Simulation summary

According to MACE-MPA-0 (machine-learned potential), Ni3AgCu2Al2 in No. 160 (remark: without LO-TO splitting) has a highest zone-center phonon of 288 cm⁻¹.
At the LDA level, LiGaS2 (lithium thiogallate) in No. 122 (remark: without LO-TO splitting) shows a highest zone-center phonon of 405 cm⁻¹.
According to PBEsol, Ga2Sb4N3P3 in No. 156 (remark: without LO-TO splitting) has a highest zone-center phonon of 543 cm⁻¹.
According to PET-MAD-S 1.6 (machine-learned potential), GaIn2B2P4N in Imm2 (remark: without LO-TO splitting) has a highest zone-center phonon of 802 cm⁻¹.